Calculated properties

When Zr3Ni6Zn2 in Im-3m is calculated with DFT (r2SCAN), the R(450 nm) is 61 %, the R(550 nm) is 65 %, the R(633 nm) is 66 % and the R(650 nm) is 66 %.

We ran DFT (r2SCAN) on ZnAuF6 in R-3 and found that its avg. spin mag. moment per Au (own + induced) is 1 μB.

When V₃Fe in P4/mmm is calculated with DFT (r2SCAN), the avg. Bader charge (V) is 0.36 e and the avg. Bader charge (Fe) is -1.09 e.

We ran DFT (r2SCAN) on BaCa₄Au₄ in P4₂/n and found that its ΔEf is -0.69 eV per atom.